Simulation summary

a free-standing (011) film of 8 cation layers cut from polar orthorhombic (Pca21) HfO2, polar axis c, with 3 HF taken up on each face per 37 Å² cell
functional: r2SCAN+rVV10
remark: not checked against measurements; sensitive to the arrangement of H; the k-mesh can miss a band edge
electron affinity of the P+ face measured from the bulk E_C: 1.80 eV
electron affinity of the P− face measured from the bulk E_C: 3.56 eV

a free-standing (100) film of 2 cation layers cut from polar orthorhombic (Pca21) ZrO2, polar axis c, with 2 H2O taken up on each face per 26 Å² cell
functional: HSE06 on r2SCAN+rVV10 geometries
remark: not checked against measurements; sensitive to the arrangement of H; the k-mesh can miss a band edge
electron affinity measured from the bulk E_C to the mean of the two surface vacuum levels: 1.37 eV

M-phase (P21/c) Hf0.5Zr0.5O2 (011) film with 8 layers of metal ions and vacuum on both sides, alternating Hf/Zr planes, under +1.5% in-plane biaxial strain, no adsorbates
functional: one-shot HSE06 on r2SCAN+rVV10 orbitals and geometries
remark: not checked against measurements; the k-mesh can miss a band edge
E_vac − E_CBM(bulk) at the surface with the higher vacuum level: 1.56 eV
EA (bulk band edge, lower-vacuum-level surface): 1.52 eV